crystal & space group & system & functional & result & experiment \\
\hline
Sc2S3 & Fddd & Si substituting for S (site 2 of 2), 1 in 24 & DSH & calculated widest gap near the Fermi level 1.313 eV; calculated gap between filled and empty levels 1.313 eV; net spin moment of the cell 2 μB; largest spin moment on one atom 0.434 μB & undoped Sc2S3 (Fddd): band gap = 2.8 eV \\
Ga4Al4NP7 & P1 & Hg substituting for Ga (site 3 of 4), 1 in 8 & DFT-HSE06 & calculated widest gap near the Fermi level 1.618 eV; calculated gap between filled and empty levels 0.000 eV & - \\